{"compound": "Na2TaNbO6", "space_group": "#146", "system": "+3% biaxial strain parallel to (0001)", "method": "DFT (PBE)", "lowest optical phonon frequency at Γ (imaginary shown as negative) [cm^-1]": 37.07}